Computed values

When wurtzite GaN with Ca on 8.33% of the cation sites and Hf on 8.33% of the cation sites ((0001) film at 0% biaxial strain, one quasi-random Ga40Ca4Hf4N48 cell, lowest unconstrained path found for polarization reversal in 48 formula units) is calculated with DFT-PBEsol (remark: not checked against measurements), the ΔEsw (switching barrier) is 87.7 meV per formula unit.

We ran binary-encounter-Bethe (BEB) theory on G0W0 levels//ωB97X-D3(BJ) on gaseous Hf(NMe2)2(OH)2 (name: bis(dimethylamido)dihydroxohafnium) (remark: not checked against measurements) and found that its electron-impact ionization rate constant (Maxwellian EEDF, Te = 2 eV) is 9.8e-16 m³/s, its electron-impact ionization rate constant (Maxwellian EEDF, Te = 3 eV) is 6.6e-15 m³/s, its electron-impact ionization rate constant (Maxwellian EEDF, Te = 5 eV) is 3.8e-14 m³/s and its electron-impact ionization rate constant (Maxwellian EEDF, Te = 10 eV) is 1.9e-13 m³/s.

When the band of the symmetric Mo-O stretch of O bonded to Mo and Zn (one mode per cell) at the reacting site after the step O-H* + MoO2Cl2 → O-MoO2Cl* + HCl on hydroxylated (0001)-oriented wurtzite ZnO surface with 5.6 × 10¹⁴ bridging OH/cm² (1.1 nm² surface cell) is calculated with rev-vdW-DF2 (remark: the slab has an unscreened polarization field; the product may have lower forms), the average length of the stretching bonds is 1.794 Å.

When an Si-site Cu substitution at the coincidence interface joining tetragonal MoSi2(110) to Ti(0001) (0.71 nm² of interface per solute atom, supercell with 4:9 surface cells, rotation angle 0.1°, in-plane strains in Ti of 2.8% and 2.5%) is calculated with DFT (r2SCAN) (remark: this method missed its lab check; an idealized interface, with no sites tried inside the Ti; a lower structure may exist; a lower, rearranged form isn't counted; the conductor would break within itself first), the Rice-Wang strengthening energy per solute atom (positive = strengthening, negative = embrittling), solute remaining on the Ti surface is 0.17 eV and the ΔW_sep per unit area, solute staying with the Ti slab on separation is 0.04 J/m².

When the gas-phase reaction Ru(dmbd)(CO)2 + C6H5OH → RuH(OC6H5)(dmbd)(CO)2 (second reactant: a molecular model of a phenolic hydroxyl; surface modeled: an oxidised carbon mask, or a resist; dmbd: 2,3-dimethylbutadiene) is calculated with r2SCAN-D4//ωB97X-D3(BJ) (remark: not checked against measurements), the ΔH_rxn at 298 K is -37.8 kJ mol⁻¹.

When a W atom (in Cl3H2NW; bonded to N and 3 Cl, and to 2 O of the surface) of the adsorbed product of the step O-WCl4* + NH3 → O-WCl3(NH2)* + HCl (earlier: WCl5 binds at O-H and loses Cl as HCl) on α-cristobalite SiO2 (101) with silanol number αOH = 4.9 nm⁻² (single silanols) (surface concentration Γ = 0.61 nm⁻²) is calculated with PBEsol ΔSCF on r2SCAN+rVV10 geometries (remark: not checked against measurements; the product may have lower forms; about the mean of a spin-split line; less sure for a transition metal in a compound), the EB(W 4f7/2) − EB(W 4f7/2 of W bonded to 6 F in gas-phase WF6) is -5.05 eV.

We ran r2SCAN+rVV10 on a coherent, periodic (001) multilayer of perovskite-phase BaTiO3 and BaZrO3 (2 and 2 cation planes in turn, stress-free, space group Pnc2) (remark: not checked against measurements) and found that its average Ba–ligand bond length is 2.903 Å, its minimum Ba bond distance d_min is 2.763 Å, its effective co-ordination number of barium is 11.8, its maximum barium offset with respect to its site in the ideal structure is 0.18 Å, its average Ti–ligand bond length is 1.908 Å and its minimum Ti bond distance d_min is 1.840 Å.

When the first transition state in the aqueous cleavage of the Si-Si bond of Si(OH)3-Si(SiH3)2GeH3 (a cluster model of SiGe) by HF (3 further explicit waters, etchant at 1 mol/L, associative path; at this point: Si-F forms) is calculated with ωB97M-V/SMD//B3LYP-D4, the Si-Si Wiberg bond order (bond to the leaving group) is 0.86, the IAO net charge q(Si) of the central atom is 1.59 e, the partial charge on the leaving silicon from intrinsic atomic orbital analysis is -0.21 e and the Wiberg bond index of the forming Si–F bond is 0.20.

We ran hybrid DFT (HSE06) on interstitial hydrogen near the interface between SiO2 and Si(111) (depth of 3.4 Å in amorphous SiO2 from interface 1, 1 O neighbor(s) in charge state +1, 1 Si neighbor(s) in charge state -1) (remark: one site in one model; a metastable level; includes a wider rearrangement of the stack; its rebonding leaves an atom further out short of a bond; the H stays a proton, with its electrons on the stack's own atoms; this method missed its lab check) and found that its (0/-1) charge transition level above the Si VBM is 0.61 eV, its trap level depth Ec − Et for the 0/-1 transition, relative to Ec of silicon is 0.52 eV, its ε(0/-1) − E_VBM, a-SiO2 is 4.15 eV and its EC − Et (0/-1, a-SiO2) is 3.32 eV.

When polar orthorhombic (Pca21) Hf0.75Zr0.25O2 with Ca on 6.25% of the cation sites and compensating vacancies on 3.12% of the O sites (stress-free, one quasi-random Hf23Zr7Ca2O62 cell, uniform polarization reversal through the tetragonal structure) is calculated with r2SCAN+rVV10 (remark: not checked against measurements; the tetragonal structure is distorted), the ΔEsw (switching barrier) is 53.4 meV per formula unit, the end-point energy difference of the switching path (final minus initial) at fixed dopant arrangement is 40.4 meV per formula unit and the Psp (half the switching charge along c) is 44.6 μC/cm².

We ran r2SCAN molecular dynamics on the recoil ejection of AlF from the surface of fluorinated α-Al2O3(1-102) slab, 8.2 F nm⁻² terminal and 8.2 F nm⁻² bridging (E_recoil = 15.79 eV applied to AlF as a whole, directed along the outward surface normal, 3 Al-O and 2 Al-F surface bonds, Al 1.57 Å below the topmost atom, 1.22 nm² cell, 0 K, single trajectory) and found that its largest force drawing AlF back toward the surface is 4.56 eV/Å, its vertical displacement of AlF at maximum force is 1.32 Å, its angle between the AlF velocity and the surface normal at the moment of escape is 7 degrees, its in-plane COM kinetic energy of the outgoing AlF as it escapes the surface is 0.06 eV, its rovibrational kinetic energy of AlF as it clears the surface is 0.03 eV and its E_kin of the slab at the instant the ejected AlF clears the surface is 1.78 eV.

We ran DFT (r2SCAN) on an In atom (bonded to 6 O; 3.18 Å from the defect) at an O vacancy with one H 3.9 Å away (charge -1; as H on metal; the missing O was bonded to 1 In and 3 Zn; the metals nearest to the vacant site are Zn at 1.5 Å, Zn at 1.7 Å, Zn at 1.8 Å, Zn at 2.6 Å and Zn at 2.9 Å) in amorphous In-Zn-O with In:Zn = 1:3 (remark: not checked against measurements; a learned potential made the glass; metals trap two of the electrons, and in HSE06 such forms are almost never as stable as charge +1; without the cell's charged background, about 0.2 eV higher per unit of positive charge; with the core hole its sign may differ) and found that its In 1s BE shift (initial state only) vs. mean In BE of the defect-free film is -0.21 eV and its In 1s BE shift (initial state only, same atom, defective minus pristine) is -0.10 eV.

When the reaction C2H5* + H* → C2H6(g) (recombinative desorption) at two top atoms that face each other across a trough (Ga-C2H5 and As-H) on otherwise clean GaAs(110) surface (1.35 nm² supercell) is calculated with r2SCAN+rVV10, the zero-point energy difference between transition state and initial state is -0.07 eV and the zero-point correction to ΔE_rxn, to the separated products is 0.06 eV.

When the removal of one surface atom as SiCl4(g) on a-Si2N2O with NH2, OH and NH at 1.7, 3.4 and 3.4 per nm² respectively, after adsorption of 3.4 HCl per nm² (1.18 nm² supercell) is calculated with r2SCAN+rVV10 (remark: not checked against measurements; a rebuilt layer, which a real surface needn't reach; an upper bound; one patch of a glass that a learned potential made; the starting surface has a lower form), the E_removal (easiest site found, any ligands from the surface) is 6.10 eV.

We ran r2SCAN-D4//ωB97X-D3(BJ) on the gas-phase dissociation TaO(OH)(OtBu)2 → TaO(OH)(OtBu) + OtBu (remark: not checked against measurements) and found that its BDE at 0 K is 5.04 eV.

We ran PBEsol on r2SCAN geometries on Li diffusion via vacancies in TaN (tantalum nitride) [#189] (replacing tantalum, with a tantalum-site vacancy as its partner) (remark: not checked against measurements; may not be converged with the cell's size; a structure wasn't relaxed in its final electronic state) and found that its Eb(solute–vacancy), with Eb > 0 for attraction is -0.52 eV.

When a substitutional Zr impurity at the Y site paired with a substitutional Al impurity at the Y site in cubic Y2O3 [#206] (charge +2, C1 symmetry, local vibrational mode: the only one found about its light atoms, mainly a stretch of O-Al) is calculated with PBEsol at r2SCAN's lattice (remark: its lab check passed, but had no case like this; may lie within the host's longitudinal optical band), the harmonic frequency is 592 1/cm.

When an O atom (bonded to 1 Ga and 2 Zn at 1.82 to 1.92 Å) in amorphous Ga-Zn-O with Ga:Zn = 1:1 (defect-free, melt-quenched sample 4) is calculated with HSE06 on r2SCAN geometries (remark: such values missed their lab check; a learned potential made the glass), the NQCC C_Q for ¹⁷O is 5.12 MHz.

When C2H4 adsorbed on W(110), with half a layer of O in threefold hollows (2×1) (coverage 0.88 per nm², intact) is calculated with vdW-DF2, the shortest bond length between an C atom of the adsorbate and an W atom of the surface is 2.36 Å.

We ran HSE06 on r2SCAN geometries on GaN (P63mc) at a doping level of 1.2×10²¹ cm⁻³ (2.78% substitution of Ga by Pb) (without spin-orbit coupling, periodic arrangement of neutral dopant atoms, undoped bulk r2SCAN cell dimensions) (remark: not checked against measurements) and found that its theoretical band centre of the majority-spin Pb s impurity band in the band gap above the VBM is 2.38 eV, its theoretical majority-spin Pb s gap-level bottom above the VBM is 2.38 eV, its theoretical E_top(Pb s, majority spin, in gap) − E_VBM is 2.38 eV, its occupation of the majority-spin Pb s level in the band gap is 100 % and its Pb weight of the majority-spin Pb s gap level is 34 %.

When Ru migration by the vacancy mechanism in ScAl [Pm-3m] (on Al's site, paired with a vacancy of Al, rich limits set by the pure elements or spontaneous vacancies, ignoring other compounds) is calculated with RPBE on r2SCAN geometries (remark: the same calculation in r2SCAN missed its lab check; the whole cell distorts, so it may depend on the cell's size; an upper bound; diffusion in real samples may be far faster), the activation energy of diffusion with equilibrium vacancies, Sc-rich is 2.80 eV and the activation energy of diffusion with equilibrium vacancies, Al-rich is 3.66 eV.

When a Zn atom (neighbours O at 1.95, 2.08, 2.10 and 2.17 Å; H at 1.70 Å; nearest metal Ga at 2.82 Å; 1.7 Å from the defect) at an O vacancy with one H 2.9 Å away (charge -1; as H on metal; the missing O was bonded to 2 In, 1 Ga and 1 Zn; the metals nearest to the vacant site are In at 1.4 Å, Ga at 1.7 Å, In at 2.5 Å, Zn at 2.5 Å and In at 3.6 Å) in amorphous multicomponent oxide with In, Ga and Zn cations in a mole ratio of 3:1:1 is calculated with LAK on r2SCAN geometries (remark: such values missed their lab check; a learned potential made the glass; metals trap two of the electrons, and in HSE06 such forms are almost never as stable as charge +1), the C_Q (e²qQ/h) of ⁶⁷Zn is 27.9 MHz and the quadrupolar asymmetry is 0.31.

When the Cl⁻ + WOCl3·THF channel in gas-phase DEA to the adduct WOCl4·THF (thf: tetrahydrofuran) is calculated with B2GP-PLYP-D3(BJ)//ωB97X-D3(BJ) (remark: not checked against measurements), the 0 K thermochemical threshold energy is -0.78 eV.

When 1H-MoS2 monolayer (free-standing) with one upper-face S replaced by O, plus one H atom (landing site on approach from below) is calculated with HSE06-D3(BJ) on r2SCAN+rVV10 geometries, the M_tot (spin) is 1 μB and the theoretical E_LUMO − E_HOMO at Γ (81 sheet atoms per periodic cell) is 1.49 eV.